Within HSE06 on r2SCAN geometries, a Ga atom (bonded to 4 O; 2.83 Å from the defect) at interstitial H (charge -1; as a hydroxyl; nearest metals Ga at 2.6 Å, Ga at 2.7 Å, Ga at 2.8 Å, Ga at 2.9 Å and Ga at 3.0 Å) in amorphous oxide of In and Ga in the atomic ratio 1:5 (remark: such values missed their lab check; a learned potential made the glass; metals trap two of the electrons, and in HSE06 such forms are almost never as stable as charge +1; includes a lasting rearrangement of the glass) is found to have a ⁷¹Ga quadrupole coupling C_Q (eQV_zz/h) of 25.6 MHz.
Within B2GP-PLYP-D3(BJ)//ωB97X-D3(BJ), the gas-phase dissociative ionization e⁻ + Hf(NMe2)2 → Hf(NMe2) + NMe2⁺ (rearranged) + 2 e⁻ (remark: not checked against measurements) is found to have an E_th (thermochemical, 0 K) of 9.75 eV.
Al on Hf's site next to a vacancy of O in HfO2 [Pca21] (charge 0, spin 1/2, on the O site with 4 Hf at a mean 2.18 Å, about C1 symmetry, nucleus: Al with 6 O at 1.91 to 2.12 Å, part of the defect, 3.77 Å from the atom with the most spin) was studied in PBEsol on HSE06 geometries (remark: the electron may be partly the host's own; the isotropic part lacks core polarization), where its ²⁷Al isotropic hyperfine coupling constant equals -0.07 MHz and its ²⁷Al anisotropic hyperfine constant b (A∥ = a + 2b) equals 0.41 MHz.
Within PBEsol on HSE06 geometries, Sn on Ge's site next to a vacancy of Si in zinc-blende SiGe [F-43m] (an ordered alloy, charge 0, spin 1, about C3v symmetry, nucleus: Ge with 4 Si at 2.39 to 2.41 Å, 4.01 Å from the atom with the most spin, mean of 6 alike) (remark: the ground state is unsure; probably depends on the cell's size) is found to have a ∫(ρ↑ − ρ↓) dV over the atom's Voronoi cell of 0.025 electrons.
Within r2SCAN+rVV10, the band of the bend of CH bonded to two C and two Ta (mixed with the bend of CH bonded to two C and Ta; C-C stretch of CH bonded to two C and Ta; the 4th highest in wavenumber of 9 such; 2 modes per cell) at the reacting site after the step RuCp2 → Ru(C5H5)* + C5H5* on bare Ta(110) surface (1.2 nm² supercell) (remark: the product may have lower forms) is found to have a relative contribution of the named vibration to the band of 41 %.
Within ωB97M-V/SMD//B3LYP-D4 with no outer waters, the aqueous conversion of [Ce(H2NSO3)(H2O)8]²⁺ (tricapped trigonal prismatic, doublet, ligand bound by 1 sulfuryl O) to [Ce(H2NSO3)(H2O)7]²⁺ (tricapped trigonal prismatic, doublet, ligand bound by 1 amide N and 1 sulfuryl O) (balanced by liquid water; ligand, in any protonation state: sulfamate) (remark: not checked against measurements) is found to have a ΔG⦵ at 25 °C of 6.3 kJ mol⁻¹.
Within ωB97M-V/SMD//B3LYP-D4, the first intermediate of oxidative wet etching of InP by H2O2, modelled as aqueous oxidation of the In-P bond of the cluster In(OH)2(H2O)-PH2 (2 further explicit waters, etchant at 1 mol/L, multistep oxidation; at this point: with the bond whole and no new group other than water on the metal after the oxidant has split) is found to have a Wiberg bond index of the In–P bond to the leaving group of 0.69, a partial charge on the central In from IAO population analysis of 1.38 e and a charge of the departing P atom in the intrinsic atomic orbital basis of 0.87 e.
An Ir-on-Ti substitution in cubic titanium nitride [Fm-3m] was studied in DFT-r2SCAN, where its Bader charge on Ir equals 1.01 e, its μ(Ir) equals 0 μ_B and its minimum Ir-N distance equals 2.13 Å.
Within DFT-r2SCAN, the Mg-H pair (Mg_Ga–H_i) in gallium phosphide (charge 0, Cs symmetry, local vibrational mode: the 4th highest of 6, mainly a stretch of P-Mg) (remark: the cell may be too small) is found to have a harmonic isotopic frequency shift on replacing ²⁴Mg with ²⁶Mg at the defect's Mg site of -7.6 cm⁻¹.
Within DFT-HSE06, Zr on Al's site in GaAl3P4 [P-43m] (an ordered alloy) is found to have a nearest-neighbour distance d_NN of Zr (neighbour: P), charge 0 of 2.52 Å and an off-centre displacement of the Zr atom at charge 0 of 0.02 Å.
Within r2SCAN+rVV10, the etch step (*Ge)2(*GeH)GeH + HBr(g) → (*Ge)(*GeH)GeHBr + *GeH (HBr breaking the Ge-Ge back bond) on hydrogen-passivated Ge(100)-2×1 surface with one hydrogen atom on each dimer atom (1.28 nm² supercell) is found to have an outward dipole difference per cell, μ_final − μ_initial, between the surfaces after and before the step, with any gaseous product desorbed of -0.22 e Å.
Within DFT-r2SCAN, an O atom (bonded to 1 In and 2 Ga; 3.04 Å from the defect) at an O vacancy (charge +2; the missing O was bonded to 3 In and 1 Ga; nearest metals Ga at 2.0 Å, In at 2.3 Å, In at 2.7 Å, In at 2.8 Å and In at 3.1 Å) in amorphous In-Ga oxide (In:Ga = 3:1) (remark: not checked against measurements; a learned potential made the glass; without the cell's charged background, about 0.2 eV higher per unit of positive charge; with the core hole its sign may differ) is found to have a ΔE_B(O 1s, initial state) with respect to the pristine-film O average of 0.42 eV and an initial-state ΔBE(O 1s) vs. the same atom without the defect of 0.20 eV.